Computed values

PET-OMat-S (machine-learned potential) gives MoPt₂Se₃Te₃ (Cm) (remark: doubtful: it includes the strain energy of another functional's geometry) a formation enthalpy of -0.2 eV per atom.
HSE06 gives Fe2Co3Ga (C2/m) a formation enthalpy of -0.3 eV per atom.
r2SCAN predicts that La6Bi3PS2 (C2/m) has a formation enthalpy of -1.7 eV per atom.
SevenNet-0 (machine-learned potential) predicts that CaBi₂TiO₆ (R3) has a formation enthalpy of -2.2 eV per atom.
PBEsol+D3(BJ) predicts that bismuth oxide fluoride (BiOF) (P3m1) has a formation enthalpy of -1.6 eV per atom.
vdW-DF2 predicts that CsRbMnF₅ (Pmmm) (remark: doubtful: it includes the strain energy of another functional's geometry) has a formation enthalpy of -3.1 eV per atom.
PBEsol predicts that NaSrTiBiO₆ (F-43m) has a formation enthalpy of -2.2 eV per atom.
PBEsol gives anti-Ruddlesden–Popper Ca₄As₂O (I4/mmm) a formation enthalpy of -1.8 eV per atom.
PBEsol predicts that MnAl₂SnO₆ (R3) has a formation enthalpy of -2.3 eV per atom.
PBEsol gives HfZr2Ru4Ge2Si2 (Immm) a formation enthalpy of -0.8 eV per atom.
PBEsol gives HfTaSi₄C₆ (Cm) a formation enthalpy of 0.0 eV per atom.
r2SCAN gives FeRu₄CoAl₆ (Amm2) (remark: not the ground state; doubtful: it includes the strain energy of another functional's geometry) a formation enthalpy of -0.6 eV per atom.
SCAN predicts that Be₄Hg₃S₆Se (R3m) (remark: doubtful: it includes the strain energy of another functional's geometry) has a formation enthalpy of -0.6 eV per atom.
HSE06 gives Ca₃CdO₄ (Pmmm) a formation enthalpy of -2.6 eV per atom.
PET-MAD-S 1.6 (machine-learned potential) gives CdAlF5 (Immm) a formation enthalpy of -3.3 eV per atom.
LDA predicts that Zn₂Ga₂N₂SO (Pm) (remark: doubtful: it includes the strain energy of another functional's geometry) has a formation enthalpy of -0.8 eV per atom.
vdW-DF predicts that Pb7S3Se3Te (R3m) (remark: doubtful: it includes the strain energy of another functional's geometry) has a formation enthalpy of -0.6 eV per atom.
GAM predicts that Zr₂CoIn₈ (P4/mmm) has a formation enthalpy of -0.1 eV per atom.
r2SCAN predicts that Al₃NP₂ (P3m1) has a formation enthalpy of -0.7 eV per atom.
r2SCAN+D4 gives Sb₃Se₄ (R-3m) (remark: doubtful: it includes the strain energy of another functional's geometry) a formation enthalpy of -0.2 eV per atom.
r2SCAN gives Al₃S₄ (Fd-3m) a formation enthalpy of -1.1 eV per atom.
r2SCAN gives TiO (F-43m) a formation enthalpy of -2.4 eV per atom. Experimentally, TiO (phase not stated) has a formation enthalpy of -519.7 kJ/mol (298 K).
r2SCAN gives W₂TiTe₆ (P-6m2) (remark: doubtful: it includes the strain energy of another functional's geometry) a formation enthalpy of -0.3 eV per atom.
PET-OMat-S (machine-learned potential) gives CaLaMn₄Ge₄ (P4/mmm) a formation enthalpy of -0.4 eV per atom.
MACE-MPA-0 (machine-learned potential) predicts that Al₃PO₇ (R3m) has a formation enthalpy of -3.0 eV per atom.
rev-vdW-DF2 gives UPt₂In (I4/mmm) (remark: doubtful: it includes the strain energy of another functional's geometry) a formation enthalpy of -0.6 eV per atom.
MACE-MPA-0 (machine-learned potential) gives ZrCrSb (Pnma) a formation enthalpy of -0.3 eV per atom.
PET-OMat-S+D3(BJ) (machine-learned potential) predicts that Na₂LiAg₃C₆ (R32) has a formation enthalpy of 0.5 eV per atom.
r2SCAN+rVV10 predicts that Ag₃CoCu₆Al₂ (Cm) (remark: doubtful: it includes the strain energy of another functional's geometry) has a formation enthalpy of 0.0 eV per atom.
HSE06 gives D1a WNi₄ a formation enthalpy of 0.1 eV per atom.
PBEsol predicts that PtNi₃S₆ (R32) has a formation enthalpy of -0.4 eV per atom.
PET-OMat-S (machine-learned potential) predicts that Co₃GaVSe₈ (R3m) has a formation enthalpy of -0.5 eV per atom.